Computed values

Crystal; Space group; Theory; Result
Bi2MnHfS6; P21/c; r²SCAN+rVV10; "ρ 6.11 g cm⁻³; energy above the convex hull of competing phases 28 meV per atom; E_coh per atom 4.33 eV per atom"
Bi2VTe5; P-3m1; r²SCAN+rVV10; "ρ 7.22 g cm⁻³; energy above the convex hull of competing phases 91 meV per atom; E_coh per atom 3.10 eV per atom"
HfSn3; Pmma; r2SCAN meta-GGA; "ρ 9.01 g cm⁻³; energy above the convex hull of competing phases 95 meV per atom; E_coh per atom 4.14 eV per atom; DOS at EF 0.41 per eV per atom"
BaCr2RuO6; P2/m; r²SCAN+U; "ρ 5.13 g cm⁻³; energy above the convex hull of competing phases 49 meV per atom"